orthorhombic NiAuSn8 (C222, #21), (0 1 0) surface, 11.6 Å film by DFT (PBE) => work function Φ 4.06 eV
hexagonal AuInSn2 (P-6m2, #187) by LAK (remark: doubtful: it includes the strain energy of another functional's geometry) => E_form 0.10 eV per atom
V2MoO8, Hf substituting for V (site 2 of 2) in a sheet, 1 in 6 by r2SCAN meta-GGA (remark: doubtful: it includes the strain energy of another functional's geometry) => ΔE_sub -0.25 eV
Nb3CN2 (P-6m2), (11-20) surface, 7.5 Å film by DFT (PBE) => γ_surf 2.73 J/m²
4Hb-TaSe2 by r2SCAN meta-GGA => D(E) averaged from about 0.4 eV below to about 0.4 eV above E_F 0.512 states/eV per atom
orthorhombic Hg2ZnTe3 (Imm2, #44), (0 1 0) surface, 13.7 Å film by HSE06 hybrid DFT => theoretical E_g (direct) 1.188 eV
hexagonal Sc2SeTe2 (P-6m2, #187), neutral native Sc interstitial, 35-atom cell, from the pure elements by DFT-LDA (remark: doubtful: it includes the strain energy of another functional's geometry) => formation enthalpy -1.11 eV
orthorhombic HfO2 (Pca21, #29), neutral vacant Hf site, 24-atom cell by r2SCAN+D3(BJ)-ATM => theoretical largest spacing between adjacent energy levels near the Fermi level 3.579 eV, theoretical energy of the lowest unoccupied state relative to the highest occupied state 0.140 eV [experimental value: HfO2 (phase not stated): band gap 6.0 eV (gate oxide)]
r-TiAl2, (0 0 1) surface, 12.1 Å film by r2SCAN meta-GGA => work function Φ 4.35 eV
rhombohedral Cd2Zn3S3Se2 (R3m, #160), (11-20) surface, 6.0 Å film by DFT-LDA => E_vac − E_VBM 6.06 eV
hcp Cd by DFT-LDA => D(E) averaged from about 0.2 eV below to about 0.2 eV above E_F 0.287 states/eV per atom
chalcopyrite-type ZnSnSb2, (1 1 0) surface, 4.4 Å film by DFT (PBE) => electron affinity χ 4.25 eV
tetragonal PbO (P4/nmm, #129), 2D slab, 3 layers by r2SCAN+rVV10 => E_vac − E_VBM 4.40 eV
trigonal Ga3Al5P8 (P3m1, #156), P-site O (next to 2 Al and 2 Ga), 1 in 16 by PBE+D3 (remark: doubtful: the moment doesn't fit the electron count, so bands are partly filled on this k-mesh) => total magnetic moment per cell 0.556 Bohr magnetons, maximum atom-resolved spin moment 0.186 Bohr magnetons
Na2ReBr6, 2D slab by MACE-MPA-0 (machine-learned potential) => E_form -1.04 eV per atom
delta-TiN by DFT (PBE) => D(E) averaged from about 0.2 eV below to about 0.2 eV above E_F 0.407 states/eV per atom, average Fermi velocity 7.253 10⁵ m/s
Pb3SSeTe (Imm2) by PET-OMat-S (machine-learned potential) => lowest zone-center optical phonon frequency (negative if imaginary) -60.52 cm^-1
tetragonal Mn4CoNiCu2Sb4 (I-42m, #121) by DFT (PBE) => D(E) averaged from about 0.4 eV below to about 0.4 eV above E_F 0.317 states/eV per atom, spin polarisation near the Fermi level 37.04 %, maximum atom-resolved spin moment 3.647 Bohr magnetons
Sn, (100)-cut slab, about 12 Å thick, with Sb for the outermost Sn by DFT (PBE) => work function Φ 4.27 eV
rhombohedral NaLiNb2O6 (R3, #146), neutral vacant Nb site (site 1 of 2), 40-atom cell by DFT-LDA => theoretical largest spacing between adjacent energy levels near the Fermi level 1.676 eV, theoretical energy of the lowest unoccupied state relative to the highest occupied state 0.053 eV
Li6CdBr8 (Fm-3m) by PBE+D3(BJ) (remark: doubtful: it includes the strain energy of another functional's geometry) => E_form -1.62 eV per atom
Ga4N3Cl3 (Cm) by PBE+D3(BJ) => E_form -0.60 eV per atom
Ga2ScInO6 (R3) by DFT (PBEsol) => bulk modulus K 195 GPa
hcp In, substitutional vanadium impurity, 1 in 36 by PET-OMat-S (machine-learned potential) => ΔE_sub 1.60 eV